{"formula": "monoclinic InAl5", "sg": "C2/m, monoclinic", "case": "[001] axis strained uniaxially by +3%", "xc": "DFT-PBEsol", "average volume per atom [Å³ per atom]": 18}
{"formula": "rhombohedral ScGaAl2O6", "sg": "R32, rhombohedral", "case": "R32 atomic arrangement with 25% mixed pairs", "xc": "DFT-PBEsol", "calculated density [g cm⁻³]": 4.572, "mean NN distance [Å]": 1.923, "a-axis length [Å]": 4.984, "lattice parameter c [Å]": 26.81}
{"formula": "ZrO2", "sg": "Pca21", "expt.": "ZrO2 (phase not stated): formation enthalpy = -258.2 kcal/mol (298 K)", "xc": "DFT-r2SCAN", "remark": "doubtful: it includes the strain energy of another functional's geometry", "ΔEf [eV per atom]": -3.8}
{"formula": "Bi2O3", "sg": "P42/mcm", "expt.": "Bi2O3 (α, monoclinic, P21/c): band gap = 2.8 eV", "xc": "DFT-r2SCAN", "remark": "doubtful: the gap is so narrow that the bands may be crossed or inverted", "theoretical VBM–CBM gap [eV]": 0.1}
{"formula": "L12 TaCo3", "case": "+3% (111) biaxial strain", "xc": "DFT-PBEsol", "remark": "doubtful", "ΔE vs. the undeformed cell [meV per atom]": 34.42}
{"formula": "D022 TiAl3", "expt.": "shear modulus = 93 GPa (tI8, polycrystal, average of single-crystal constants), Young's modulus = 216 GPa (DO_22, 298 K), C11 = 217.7 GPa (tetragonal, single crystal), C12 = 57.7 GPa (tetragonal, single crystal)", "xc": "DFT-PBEsol", "average DOS within approximately ±0.2 eV of the Fermi level [states/eV per atom]": 0.437, "average Fermi velocity [10⁵ m/s]": 4.591, "isotropic shear modulus μ (Hill approximation) [GPa]": 92.14, "Hill Young's modulus EH [GPa]": 216.8, "C11 [GPa]": 201.7, "C12 [GPa]": 89.16}
{"formula": "trigonal ordered NbS0.75Se0.75Te0.5", "sg": "P3m1, trigonal", "xc": "DFT (LDA)", "remark": "doubtful: it includes the strain energy of another functional's geometry", "ΔEf [eV per atom]": -0.9}
{"formula": "tetragonal In2GaP3", "sg": "I-4m2, tetragonal", "xc": "DFT-PBEsol", "min. optical phonon freq. at Γ (imag. as negative) [cm-1]": 62.92}
{"formula": "monoclinic ordered VSe0.5Te0.5", "sg": "C2/m, monoclinic", "xc": "MACE-MPA-0 (machine-learned potential)", "min. optical phonon freq. at Γ (imag. as negative) [cm-1]": -47.84}
{"formula": "MgScGaO4", "sg": "R3m", "xc": "PET-OMat-S (machine-learned potential)", "average volume per atom [Å³ per atom]": 12}
{"formula": "InBP2", "sg": "P-4m2", "xc": "DFT-PBE", "remark": "without LO-TO splitting", "maximum zone-center phonon frequency (no LO-TO splitting) [cm-1]": 628}
{"formula": "MgZnO2", "sg": "R-3m", "xc": "SevenNet-0 (machine-learned potential)", "bulk modulus B0 [GPa]": 158}